At the r²SCAN+rVV10//rev-vdW-DF2 level, Mo(HI)NI3(ads) on β-Mo2N(001) (Mo/N-term.) (remark: the same calculation in rev-vdW-DF2 missed its lab check; a bond is so stretched that an adsorbate may be little more than its pieces; close to its periodic image, so may depend on the cell's size; some starts fell apart, so it may be short-lived) shows a formation energy referenced to solid Mo and gas-phase HI, NH3 and H2 of -6.15 eV.
At the RPBE//rev-vdW-DF2 level, Sc(C2H4)Br2/Al3Sc(111) with mixed Al/Sc termination (remark: the same calculation in rev-vdW-DF2 missed its lab check) shows a formation energy referenced to solid Sc and gas-phase HBr, CH4 and H2 of -2.19 eV.